Y2Rh5Ga2Bi intermetallic in P4/mbm, tetragonal
functional: r²SCAN
unscreened Drude plasma frequency ħω_p: 3.21 eV
lowest principal unscreened plasma frequency: 1.42 eV
lowest plasmon energy ħω_pl: 13.72 eV
plasmonic figure of merit −ε′/ε″ at 633 nm: 0.02
αs (opaque sample): 44 %
T_vis of a 10 nm film: 26 %

Y2NiIr intermetallic in P2_1/m, monoclinic
functional: r²SCAN
unscreened Drude plasma frequency ħω_p: 3.47 eV
lowest principal unscreened plasma frequency: 2.77 eV
lowest plasmon energy ħω_pl: 13.38 eV
plasmonic figure of merit −ε′/ε″ at 633 nm: 0.10
αs (opaque sample): 42 %
T_vis of a 10 nm film: 20 %

SrCaN (strontium calcium nitride) in C2/m, monoclinic
functional: r²SCAN+rVV10
unscreened Drude plasma frequency ħω_p: 2.67 eV
lowest principal unscreened plasma frequency: 0.91 eV
lowest plasmon energy ħω_pl: 1.38 eV
onset of interband transitions: 1.72 eV
optical transparency window width ΔE above the plasmon: 0.34 eV
αs (opaque sample): 69 %

Ba3Si4 (barium silicide) in Immm, orthorhombic
functional: r²SCAN
unscreened Drude plasma frequency ħω_p: 2.81 eV
lowest principal unscreened plasma frequency: 1.72 eV
lowest plasmon energy ħω_pl: 11.21 eV
αs (opaque sample): 57 %
T_vis of a 10 nm film: 43 %
energy width ΔE of the hyperbolic window: 0.00 eV